Computed values

r²SCAN predicts that H_i near the SiO2/4H-SiC(1-100) interface (on the a-SiO2 side, 5.6 Å from interface 2, bonds: 1 O at charge +1, 1 Si at charge -1) (remark: one site in one model; a metastable level in HSE06; the H stays a proton, with its electrons on the stack's own atoms; the same calculation in HSE06 missed its lab check) has a transition level above valence band of 4H-SiC (+1/0) of 2.24 eV and a transition level above valence band of 4H-SiC (0/-1) of 1.16 eV.